harmonic transition-state theory on RPBE//rev-vdW-DF2 gives CH2C(N)NC* → CH2CN* + CN* on Al/Ru-terminated RuAl(110) a log10(kf/s⁻¹) at 200 °C of 5.7, a log10(kf/s⁻¹) at 300 °C of 7.3, a log10(kf/s⁻¹) at 400 °C of 8.4 and a log10(k_rev/s⁻¹) at 300 °C, per site at unit coverages of 6.1.

r2SCAN gives Sn at the Mo(110)/Ti(0001) coincidence interface (one solute atom per 1.05 nm², matched at 15:14 surface cells, rotated by 0.4°, Ti strained by 1.4% and -0.6%) (remark: not checked against measurements; an idealized interface, with no sites tried inside the Ti; the partner has distorted; a lower, rearranged form isn't counted; the host has moments that may be an artifact) a free-surface segregation energy of a solute from a substitutional site in bulk Mo to the Mo fracture surface (negative if bound) of -2.40 eV.

HSE06 ΔSCF on r²SCAN+rVV10 geometries gives an N atom (bonded to 2 C and Sn, and to Ga of the surface; one of 2 alike) of intact adsorbed Sn(NMe2)4 on clean GaN(10-10) surface (coverage 1.01 per nm²) (remark: its lab check passed, but had no case like this) a BE(N 1s) relative to E_vac of the surface prior to adsorption (single-line experimental calibration) of 403.56 eV and a N 1s chemical shift referenced to the substrate's own N 1s line of 1.77 eV.

r2SCAN gives Ni diffusing by the vacancy mechanism in VN [No. 187] (on V's site, paired with a vacancy of V) a net atomic charge of Ni from Bader analysis, lowest-energy state of 0.70 e, a m_Ni, lowest-energy state of 0 μ_B, a relaxation volume Ω_rel of the lowest-energy state of -0.6 Å^3 and a nearest nickel-nitrogen separation in the lowest-energy state of 1.89 Å.

r2SCAN predicts that an O atom (bonded to 2 Ga and 1 Zn; 3.01 Å from the defect) at an O vacancy holding one H (charge +1; as H on metal; the missing O was bonded to 1 In, 1 Ga and 2 Zn; nearest metals In at 2.0 Å, Zn at 2.1 Å, Zn at 2.3 Å, Ga at 2.5 Å and In at 3.6 Å) in amorphous In-Ga-Zn-O (In:Ga:Zn = 3:2:1) (remark: not checked against measurements; a learned potential made the glass; includes a lasting rearrangement of the glass; without the cell's charged background, about 0.2 eV higher per unit of positive charge; with the core hole its sign may differ) has an initial-state O 1s core-level binding energy shift relative to the O average in the defect-free film of 0.30 eV and an initial-state O 1s core-level binding energy shift relative to the same atom in the defect-free structure of 0.21 eV.

r²SCAN+rVV10 gives the band of the symmetric Mo-Cl stretch of Cl bonded to Mo (one mode per cell) at the reacting site before the step O-MoCl4* + SiH4 → O-MoHCl3* + SiH3Cl (earlier: MoCl5 binds at O-H and loses Cl as HCl) on α-cristobalite SiO2(101) with 4.9 single silanols per nm² (1.6 nm² cell) (remark: such values missed their lab check in r2SCAN+rVV10) a harmonic frequency ω of 401 cm⁻¹ and a harmonic band position after H → D exchange of 402 cm⁻¹.

DD-RSH-CAM predicts that Ir at the Mg position in rutile MgF2 has a nearest-neighbour Ir–F distance, charge state 0 of 2.04 Å, a displacement of Ir from the lattice site in charge state 0 of 0.01 Å, a nearest-neighbour Ir–F distance, charge state -1 of 2.22 Å, a displacement of Ir from the lattice site in charge state -1 of 0.00 Å, a nearest-neighbour Ir–F distance, charge state -2 of 1.97 Å and a displacement of Ir from the lattice site in charge state -2 of 1.04 Å.

r2SCAN gives Si at the Mg position in ordered Mg0.25Zn0.75Se [No. 215] (an ordered alloy) (remark: this charge state isn't settled) a nearest-neighbour Si–Se distance, charge state +1 of 2.48 Å, a displacement of Si from the lattice site in charge state +1 of 0.01 Å, a nearest-neighbour Si–Se distance, charge state 0 of 2.46 Å and a displacement of Si from the lattice site in charge state 0 of 1.54 Å.

HSE06 predicts that Cl at the O position next to Nb at the Zr position in monoclinic ZrO2 (charge -1, spin 1/2, on the O site with 3 Zr at a mean 2.09 Å, about C1 symmetry, nucleus: Zr with 6 O at 2.03 to 2.26 Å and 1 Cl at 2.61 Å, 3.62 Å from the atom with the most spin) (remark: hardly checked against measurements for such a metal; the isotropic part lacks core polarization) has a ⁹¹Zr anisotropic hyperfine coupling constant b (A∥ = a + 2b) of -0.86 MHz.

r2SCAN predicts that a Ga atom (with a share of the trapped electrons; neighbours O at 1.86, 1.91 and 1.93 Å; nearest metal Zn at 2.43 Å; 1.45 Å from the defect) at an O vacancy (charge 0; the missing O was bonded to 1 Ga and 2 Zn; nearest metals Ga at 1.4 Å, Zn at 1.5 Å, Zn at 1.8 Å, Ga at 3.3 Å and Ga at 3.4 Å) in a-GaZnO (Ga:Zn = 1:1) (remark: such values missed their lab check; a learned potential made the glass) has a ⁷¹Ga quadrupole coupling C_Q (eQV_zz/h) of -22.6 MHz and a quadrupole asymmetry parameter η of 0.33.

HSE06 on r²SCAN geometries predicts that an O atom (bonded to 3 Ga at 1.86 to 1.89 Å) in a-InGaO (In:Ga = 1:5) (defect-free, quenched sample 5) (remark: such values missed their lab check; a learned potential made the glass) has a C_Q (e²qQ/h) of ¹⁷O of 5.63 MHz.

r²SCAN-D4/SMD//B3LYP-D4 predicts that NH3-mediated hydrolytic cleavage of the Si–Si bond of the silicon model cluster Si(SiH3)3-SiH3 in water (3 further explicit waters, etchant at 1 mol/L, associative path) (remark: this method missed its lab check) has a largest free energy barrier at 25 °C measured from the reactants or any preceding minimum of 107.6 kJ mol⁻¹ and a log10 of the reaction rate per bond in 1/s from the Eyring equation at 25 °C with 1 M etchant of -6.0.